First-principles data

TiNb4C4 (I4/m) by r2SCAN → atomic volume 12.3 Å³ per atom
YAuAgIn (F-43m) by r2SCAN → atomic volume 20.9 Å³ per atom
Mg2YCu2Ge2 (R-3m) by MACE-MPA-0 (machine-learned potential) → atomic volume 18.4 Å³ per atom
Li₄CuNCl₂ (Immm) by PET-MAD-S 1.6+D3(BJ) (machine-learned potential) → atomic volume 15.3 Å³ per atom
MoW3Cr2Pd2N2 (Fmmm) by MACE-MPA-0 (machine-learned potential) → atomic volume 13.1 Å³ per atom
LaYS₂ (R-3m) by r2SCAN → atomic volume 23.2 Å³ per atom
TaRhNiZn (I-4m2) by r2SCAN → atomic volume 13.7 Å³ per atom
Cs₂SnHg₂Te₄ (C2/m) by r²SCAN+rVV10 → atomic volume 37.4 Å³ per atom
HfNi2Si2 (P4/nmm) by PET-OMat-S (machine-learned potential) → atomic volume 13.5 Å³ per atom
Ru₂Co₁₁NiZn₂ (I4/mmm) by PBEsol → atomic volume 10.9 Å³ per atom
CaLa₂Ag₂Al₇ (R3m) by PET-OMAD-S (machine-learned potential) → atomic volume 20.3 Å³ per atom
Pd3Te2Se2 (Cm) by rVV10 → atomic volume 22.6 Å³ per atom